Compound, Space group, System, Method, Remark, Result, experiment
Ti3In2Al, P4/mmm, on the lattice of Sc3In2Al, PBEsol, -, resistivity at 300 K 48.1 μΩ cm, -
ScGeO, P4/nmm, -, HSE06, -, energy of formation -1.93 eV per atom, -
L-Mg2NF, -, "biaxial ε_∥ = +1%, (110) plane", LDA, -, theoretical smallest direct gap 2.203 eV, -
LaYSiSe, "R3m, rhombohedral", -, r2SCAN, doubtful, resistivity at 300 K 60.5 μΩ cm, -
2-MnP4, -, "biaxial ε_∥ = +2%, (010) plane", PBEsol+DMFT, -, theoretical band gap 0.30 eV, "unstrained MnP4 (monoclinic 8-layer (8L), C2/c): band gap = 0.28 eV (single crystal, thermal gap, twice the resistivity activation energy, resistivity vs temperature)"
HfTi2S2Se4, "P3m1, trigonal", with the lattice vectors of HfSn2S2Se4, rVV10, without LO-TO splitting, top optical phonon 278 cm⁻¹, -
InSb-IV, Cmcm, -, HSE12s, -, density of states within about 0.4 eV of the Fermi level 0.310 states/eV per atom, -
LaYSeP, "R3m, rhombohedral", -, PBEsol, -, volume 24.7 Å³ per atom, -
Mo6B3C, "Amm2, orthorhombic", -, vdW-DF, -, theoretical band gap 0.00 eV, -
BeAg2GeTe3Se, P1, on the lattice of BeAg2SnTe3Se, PET-OMAD-S (machine-learned potential), -, lowest optical phonon at the zone centre (negative if imaginary) 33.28 cm⁻¹, -
Ti3TeSe5, "P31m, trigonal", -, rVV10, -, volume 23.5 Å³ per atom, -
KRb2TlCl6, "R-3, rhombohedral", -, PBEsol, -, volume 32.3 Å³ per atom, -